When a Si dangling bond (backed by three Si, a model of the Pb1 centre) near the interface of SiO<sub>2</sub> on Si(001), model 3 (1.1 Å into the Si from interface 1) is calculated with TASK (remark: one site in one model; shallow levels aren't counted), the equilibrium charge state at E<sub>F</sub> = E<sub>VBM</sub> of Si is 0.00 e and the equilibrium defect charge for the Fermi level at E<sub>C</sub> of Si is -1 e.